{"formula": "amorphous phase of As2Se3", "case": "reaction As-As + HCl → As-Cl + H-As of one molecule with one As-As bond, at one 2.55 Å bond picked for a low transition state, with the attacked As bonded to 2 Se and 1 As, and the leaving As to 1 Se and 2 As at angles of 85° and 101° to the bond, with the molecule beside it, before it reacts", "xc": "r²SCAN+rVV10", "remark": "a learned potential made the glass", "attacked-As Bader charge [e]": 0.36, "AIM charge on the departing arsenic atom [e]": 0.23, "AIM charge on the chlorine atom from the reactant molecule [e]": -0.43, "AIM charge on the hydrogen atom being transferred [e]": 0.33}